Crystal  Symmetry  Case  Method  Remark  Result
H interstitial near the amorphous HfO2/amorphous SiO2 interface  -  3.4 Å into the amorphous SiO2 from interface 1, bonded to 1 O at charge +1, bonded to 1 Si at charge -1  TASK  one site in one model; a metastable level in HSE06; the same calculation in HSE06 missed its lab check  +1/0 CTL referenced to the VBM of amorphous HfO2 5.00 eV; 0/-1 CTL referenced to the VBM of amorphous HfO2 1.42 eV
hexagonal TaN (tantalum nitride)  P-6m2  vacancy-mediated migration of lithium, on Ta's site, paired with a vacancy of Ta  PBEsol on r²SCAN geometries  the same calculation in r2SCAN missed its lab check; a structure wasn't relaxed in its final electronic state  activation energy for diffusion with a frozen-in vacancy concentration 2.22 eV
beta-gallium oxide  C2/m  C(O)–Ti(Ga), charge 0, spin 1/2, on the Ga site with 6 O at a mean 2.00 Å and the O site with 3 Ga at a mean 1.87 Å, about Cs symmetry, nucleus: C with 2 Ga at 1.89 Å and 1 Ti at 1.91 Å, part of the defect and with the most spin  r²SCAN on HSE06 geometries  this charge is never the stable one; in a test radical the isotropic part was over 25% off the all-electron value  ¹³C Fermi contact term a 123 MHz; ¹³C anisotropic hyperfine parameter b (A∥ = a + 2b) 59.5 MHz
Rh(EtCp)(chd) adsorbed on Rh(211) precovered with 7.3 CO per nm²  -  1.78 nm² cell, chd: 1,3-cyclohexadiene  rev-vdW-DF2  this method missed its lab check on clean surfaces  Ead (negative = bound) -2.71 eV
cubic GaAs (gallium arsenide)  F-43m  decohesion at a (110) layer of interstitial hydrogen atoms, 4.4 H per nm² or 1 per primitive cell of the plane, neutral cell, cut between atomic planes 2.00 Å apart, with Ga and As outermost on both sides  r²SCAN  the guests' form in the crystal is probably only metastable  ideal work of separation (rigid, fully separated) 1.059 J m-2
GaP (gallium phosphide)  -  migration of the chromium interstitial, path: the lowest for long-range travel, charge +1  HSE06  not checked against measurements  lowest eigenvalue of the saddle-point elastic dipole tensor relative to the orientation-averaged ground state (positive for lattice expansion) -0.2 eV; middle eigenvalue of ΔP = P_saddle − ⟨P_ground state⟩, with ⟨ ⟩ the average over orientations (positive for lattice expansion) 4.3 eV; highest principal value of the activation elastic dipole tensor (saddle point minus orientation-averaged ground state, positive for expansion) 4.3 eV
regular As–As bond carrying 2 additional F atoms, near the Al2O3/As-terminated In0.5Ga0.5As(001) interface  -  1.2 Å into the In0.5Ga0.5As from interface 1, the upper As-terminated (001) face of In0.5Ga0.5As against Al2O3  r²SCAN  one site in one model; one charge is only metastable; the passivant doesn't stay bonded at the defect; includes a wider rearrangement of the stack; the same calculation in HSE06 missed its lab check  ε(+2/+1) − E_VBM, In0.5Ga0.5As 0.27 eV
dissociation of adsorbed MoOF4 into adsorbed MoF4 and O on Al-precovered Mo(110) (14.3 Al atoms per nm²)  -  1.12 nm² cell  harmonic transition-state theory on rev-vdW-DF2  this method missed its lab check on clean surfaces' barriers; the barrier may be far too high, as the path may not begin at the reactant's lowest pose; the barrier may be far too high, as the top wasn't joined to the reactant; no saddle, as the path falls straight to the products; may be too fast, as any rise to the separated fragments isn't counted  log10 of the reactive sticking probability at 300 °C 0.0
amorphous GaZnO_x (Ga/Zn = 1/1)  -  O atom (bonded to 1 Ga and 2 Zn; 2.87 Å from the defect) at an O vacancy holding one H (charge -1; as H on metal; the missing O was bonded to 1 Ga and 3 Zn; nearest metals Ga at 1.8 Å, Zn at 2.6 Å, Zn at 2.6 Å, Zn at 2.7 Å and Ga at 2.8 Å)  HSE06 on r²SCAN geometries  such values missed their lab check; a learned potential made the glass; metals trap two of the electrons; includes a lasting rearrangement of the glass  ¹⁷O quadrupolar coupling constant C_Q 5.47 MHz
orthorhombic HfO2 (hafnium oxide)  Pca21  In(Hf), charge +1, spin 1, about C1 symmetry, nucleus: O with 3 Hf at 2.11 to 2.25 Å and 1 O at 2.34 Å, 4.43 Å from the atom with the most spin  r²SCAN on HSE06 geometries  a lower, rearranged state exists; the electron may be partly the host's own  CQ(¹⁷O) -5.25 MHz; spin density integrated over the atom's Voronoi cell 0.395 electrons
wurtzite Zn0.67Mg0.33O doped with Sc (12.5% of cation sites), charge-compensated by cation vacancies (6.25% of cation sites)  -  stress-free, one quasi-random Zn23Mg16Sc6O48 cell  HSE06  not checked against measurements; functionals disagree widely  thickness-mode electromechanical coupling coefficient kt² 27.8 %
theta-alumina  C2/m  F(O)–Mg(Al), charge -1, spin 1/2, on the O site with 3 Al at a mean 1.83 Å and the Al site with 6 O at a mean 1.93 Å, about C1 symmetry, nucleus: Al with 6 O at 1.78 to 2.04 Å, 3.23 Å from the atom with the most spin  HSE06  this charge is never the stable one; the isotropic part lacks core polarization  isotropic hyperfine parameter a for ²⁷Al 75.5 MHz; axial part b of the aluminum-27 hyperfine interaction (A∥ = A_iso + 2b) 2.69 MHz
wurtzite AlN  P63mc  Be on Al's site next to Ge on Al's site, charge +1, spin 1/2, about C1 symmetry, nucleus: Al with 4 N at 1.87 to 1.90 Å, 1.89 Å from the atom with the most spin  r²SCAN on HSE06 geometries  the isotropic part lacks core polarization  isotropic hyperfine parameter a for ²⁷Al -26.7 MHz; axial part b of the aluminum-27 hyperfine interaction (A∥ = A_iso + 2b) 0.74 MHz
a-InGaZnO4 (6.9 OH/nm²)  -  N atom (in C12H33N4Zr; bonded to 2 C and Zr; one of 2 alike) of reacted Zr(NEtMe)4 (turned into C12H33N4Zr (with H from the slab, on Ga and O)), coverage 0.43 per nm²  HSE06 ΔSCF on r²SCAN+rVV10 geometries  not checked against measurements; one small patch, and a learned potential made the glass; the surface is metastable, as it has a lower form; other products may be lower  N 1s core-level shift (CLS) referenced to N bonded to 2 C and Zr in a free Zr(NMeEt)4 molecule -0.78 eV
amorphous Ga-Zn oxide (Ga:Zn = 1:5)  -  H atom (neighbours Ga at 1.64 Å (which has 3 O), Zn at 1.74 Å (3 O); nearest O at 2.60 and 2.80 Å) at an O vacancy holding two H (charge 0; as two H on metals; the missing O was bonded to 1 Ga and 3 Zn; nearest metals Ga at 1.6 Å, Zn at 2.1 Å, Zn at 2.2 Å, Zn at 3.0 Å and Zn at 3.5 Å)  LAK on r²SCAN geometries  such values missed their lab check, which had only other elements; a learned potential made the glass; includes a lasting rearrangement of the glass  C_Q (e²qQ/h) of ²H 0.065 MHz; quadrupolar asymmetry 0.47
N on O's site near the interface of amorphous HfO2 on amorphous In3GaZn2O8  -  2.6 Å into the amorphous In3GaZn2O8 from interface 1  HISS  one site in one model; includes a wider rearrangement of the stack; its depth differs with its charge; the same calculation in HSE06 missed its lab check  +5/+4 CTL referenced to the VBM of amorphous In3GaZn2O8 2.19 eV